DFT-HSE06 predicts that α-PdTi ((100) in-plane biaxial strain of +1.2%) has a wavenumber of the lowest-lying optical phonon at the Brillouin zone centre (negative if imaginary) of 78.84 cm-1. MACE-MPA-0 (machine-learned potential) predicts that Mn2ZrO6 [P-31m] (at a pressure of 7.5 GPa) (remark: not the ground state; without LO-TO splitting) has a highest optical phonon frequency at Γ of 720 cm-1. PET-OMat-S (machine-learned potential) predicts that ZnCu2GeS2Se2 [Fmm2] has a wavenumber of the lowest-lying optical phonon at the Brillouin zone centre (negative if imaginary) of 67.45 cm-1. WC predicts that HfTi3O8 [C222] has an E_form of -3.3 eV atom⁻¹. DFT (LDA) gives CuSrSbF [P4/nmm] (remark: doubtful: it includes the strain energy of another functional's geometry) an E_form of -1.8 eV atom⁻¹. DFT-HSE06 gives VWN2 [P-62m] (remark: doubtful: it includes the strain energy of another functional's geometry) an alloy formation enthalpy from the P-6m2 parent compounds WN and VN of -95.48 meV atom⁻¹. r2SCANh gives In2MgSeSTe2 [P1] (remark: doubtful: it includes the strain energy of another functional's geometry) an alloy formation enthalpy from the C2 parent compounds MgIn2Se2Te2 and MgIn2S2Te2 of 0.278 meV atom⁻¹. DFT-HSE06 predicts that Ba2FeLi [R3m] (remark: not the ground state; doubtful: the run may have ended in a false, metastable or unconverged electronic or spin state) has a calculated band-gap energy of 0.0 eV. DFT-PBEsol gives wurtzite BeTe [P63mc] a volume of 22 Å³ per atom. BLYP gives ZnAu2Ag3 [P4/mmm] a calculated band-gap energy of 0.0 eV. DFT-PBEsol predicts that TlCaSbCl6 [P312] has a direction-averaged optical dielectric constant of 3.605, a directionally averaged long-wavelength refractive index of 1.899 and an extraordinary minus ordinary refractive index of -0.050. optB88-vdW predicts that LaPdSi [P-6m2] has a density of states within about 0.2 eV of the Fermi energy of 0.794 states/eV per atom and an avg. Fermi velocity v_F of 3.583 10⁵ m/s. N12-SX predicts that TlLiS [P3m1] has a calculated band-gap energy of 2.0 eV. DFT-PBEsol gives Sn2OFBr [Cmme] (+3.6% [010]/[001] shear strain) a wavenumber of the lowest-lying optical phonon at the Brillouin zone centre (negative if imaginary) of 46.17 cm-1, a direction-averaged optical dielectric constant of 6.454 and a directionally averaged long-wavelength refractive index of 2.540. DFT-r2SCAN gives ZnSrBaN2 [I4mm] (remark: doubtful: two programs disagree under PBEsol) a conduction-band effective mass of 0.77 m₀. PET-OMAD-S (machine-learned potential) predicts that Y3Rh2Ag [P4/mmm] (+1.5% biaxial strain in the (001) plane) has a wavenumber of the lowest-lying optical phonon at the Brillouin zone centre (negative if imaginary) of 55.19 cm-1.